Within r²SCAN, a (10-10) slab of Al3Pd2IrY3 (space group P-62m) (6.0 Å thick film) is found to have a computed Eg of 0.00 eV.

A (001) slab of CrGe2 (space group Pnma) (8.2 Å thick film) was studied in HSE, where its computed Eg equals 0.00 eV.

A (11-20) slab of Cu3Ag5 (space group R3m) (7.0 Å thick film) was studied in r²SCAN, where its computed Eg equals 0.00 eV.

Within HSE, a (100) slab of Al3Pt (space group Pnma) (6.8 Å thick film) is found to have a computed Eg of 0.00 eV.

Pt2CoW (space group I4/mmm) was studied in DFT-LDA, where its computed Eg equals 0.00 eV.

Within HSE, a (001) slab of KNO2 (space group P21/c) (16.8 Å thick film) is found to have a computed Eg of 4.48 eV.

Within HSE, a (001) slab of α-CV2 (10.0 Å thick film) is found to have a computed Eg of 0.00 eV. In the lab, bulk VC0.5 (alloy, orthorhombic, Pbcn) shows a band gap of 0 eV (a metal, no gap).

Within SOGGA, TaSiC2 (space group Cm) is found to have a computed Eg of 0.00 eV.

The (10-10) surface of Mg3ZnAl3Ge2 (space group P-62m) (17.5 Å film) was studied in DFT-LDA, where its computed Eg equals 0.00 eV.

Within HSE, the (100) surface of Ba2SbSnP (space group P21/m) (7.4 Å film) is found to have a computed Eg of 0.81 eV.

Within DFT-LDA, a (001) slab of rock-salt SrS (9.0 Å thick film) is found to have a computed Eg of 2.38 eV. As measured, bulk SrS (face-centred cubic, Fm-3m) has a band gap of 4.3 eV.

Within HSE, a (110) slab of AlZnRhIr (space group F-43m) (10.5 Å thick film) is found to have a computed Eg of 0.00 eV.

Within HSE, Cu2Pd3Sb (space group P2/m) is found to have a computed Eg of 0.00 eV.

Within HISS+SOC, a (110) film of InAgLaSr (thickness of about 8 Å, with substitution of the outermost In by Zn) is found to have a computed Eg of 0.00 eV.

Within HSE, TiLu2MgO6 (space group R-3) is found to have a computed Eg of 5.11 eV.

Within HISS+SOC, RhWV2 (space group P4/mmm) is found to have a computed Eg of 0.00 eV.